Computed values

| crystal | symmetry | system | theory | remark | result |
|---|---|---|---|---|---|
| (1 1 0) cubic V2CrMn surface | #225 | 6.1-Å-thick slab | PBEsol | - | work function 4.92 eV |
| tetragonal Sc2ZrPd3 | #123 | neutral Pd-site vacancy (8-fold site), vs. pure elements, 24 atoms/cell | HSE06 | doubtful: it includes the strain energy of another functional's geometry | formation energy 2.67 eV |
| RuWO5 | Amm2 | S substituting for O (next to 2 Ru and 1 W), 1 in 20 | HSE06 | doubtful: the cells may differ in a second way, such as a distortion that only some of them made, so their differences needn't come from the stated change | density of states within about 0.4 eV of the Fermi level 0.133 states/eV per atom |
| (1 1 0) monoclinic Mg3Pb4Se7 surface | #12 | 8.0-Å-thick slab | HSE12 | doubtful: it includes the strain energy of another functional's geometry | surface energy 0.26 J/m2 |